First-principles data

Formula & Space group & System & Functional & Remark & E − E(FM start) [meV per Cr atom] \\
\hline
Cr₃Te₂Se₂ & No. 12 & without spin polarization & OFR2 & doubtful: it includes the strain energy of another functional's geometry & 731.3 \\